Simulation summary

Compound & Symmetry & System & Theory & Remark & Result \\
\hline
YInS2 & R-3m & - & hybrid DFT (HSE06) & - & least vertical distance from the electrons' band to the next, near its edge, in HSE06, up to 5 eV 0.21 eV; limited density-of-states mass of the electrons in HSE06 2.00 mₑ \\
hexagonal calcium copper phosphide CaCuP & P6_3/mmc, No. 194 & - & hybrid DFT (HSE06) & - & least vertical distance from the electrons' band to the next, near its edge, in HSE06, up to 5 eV 0.08 eV; limited density-of-states mass of the electrons in HSE06 2.51 mₑ \\
trigonal CuSi2P3 & P3_1, No. 144 & carriers: electrons & hybrid DFT (HSE06) & - & least vertical distance from the electrons' band to the next, near its edge, in HSE06, up to 5 eV 0.01 eV; limited density-of-states mass of the electrons in HSE06 1.56 mₑ \\
AlSi2C2N & P3m1 & - & hybrid DFT (HSE06) & - & least vertical distance from the electrons' band to the next, near its edge, in HSE06, up to 5 eV 1.05 eV \\
MnAlSi & Fdd2 & - & hybrid DFT (HSE06) & without spin-orbit coupling & least vertical distance from the electrons' band to the next, near its edge, in HSE06, up to 5 eV 0.79 eV \\
rhombohedral GaSiTe & R-3m, No. 166 & - & hybrid DFT (HSE06) & - & least vertical distance from the electrons' band to the next, near its edge, in HSE06, up to 5 eV 0.19 eV; limited density-of-states mass of the electrons in HSE06 0.88 mₑ \\
cubic thulium gallium fluoride TmGaF6 & Fm-3m, No. 225 & - & hybrid DFT (HSE06) & without spin-orbit coupling & least vertical distance from the electrons' band to the next, near its edge, in HSE06, up to 5 eV 2.54 eV \\
tetragonal Zn2SiO4 (zinc orthosilicate) & I-42d, No. 122 & - & hybrid DFT (HSE06) & - & least vertical distance from the electrons' band to the next, near its edge, in HSE06, up to 5 eV 3.83 eV \\
orthorhombic SiC (carborundum) & Pbca, No. 61 & carriers: both & hybrid DFT (HSE06) & - & least vertical distance from the electrons' band to the next, near its edge, in HSE06, up to 5 eV 0.16 eV; hole mass in HSE06, in the lightest direction 0.48 mₑ; hole mass in HSE06, in the heaviest direction 1.40 mₑ; assured density-of-states mass of the holes in HSE06 0.91 mₑ; complexity factor of the holes in HSE06 1.1; assured complexity factor of the holes in HSE06 1.1 \\
trigonal Hf3As2Se9 & P31m, No. 157 & carriers: electrons & hybrid DFT (HSE06) & - & least vertical distance from the electrons' band to the next, near its edge, in HSE06, up to 5 eV 0.34 eV; limited density-of-states mass of the electrons in HSE06 1.19 mₑ \\
ScIn5Se3S6 & P63cm & carriers: electrons & hybrid DFT (HSE06) & - & least vertical distance from the electrons' band to the next, near its edge, in HSE06, up to 5 eV 0.00 eV; limited density-of-states mass of the electrons in HSE06 1.47 mₑ \\
GaGeSe & P63mc & - & hybrid DFT (HSE06) & - & least vertical distance from the electrons' band to the next, near its edge, in HSE06, up to 5 eV 0.51 eV; mean electron mass within the layers in HSE06 0.13 mₑ \\
orthorhombic GeSe (germanium(II) selenide) & Pmc2_1, No. 26 & carriers: electrons & hybrid DFT (HSE06) & - & least vertical distance from the electrons' band to the next, near its edge, in HSE06, up to 5 eV 0.25 eV; ratio of the heaviest to the lightest electron mass within the layers in HSE06 194.5; electron mass in the lightest direction within the layers in HSE06 0.14 mₑ \\
cubic Ge3N4 (trigermanium tetranitride) & I-43d, No. 220 & - & hybrid DFT (HSE06) & - & least vertical distance from the electrons' band to the next, near its edge, in HSE06, up to 5 eV 1.09 eV; limited density-of-states mass of the electrons in HSE06 0.24 mₑ \\
rhombohedral ZnGaPS & R3m, No. 160 & - & hybrid DFT (HSE06) & - & least vertical distance from the electrons' band to the next, near its edge, in HSE06, up to 5 eV 0.24 eV \\
cubic Bi2O3 (bismuth sesquioxide) & I-43d, No. 220 & - & hybrid DFT (HSE06) & - & least vertical distance from the electrons' band to the next, near its edge, in HSE06, up to 5 eV 0.01 eV \\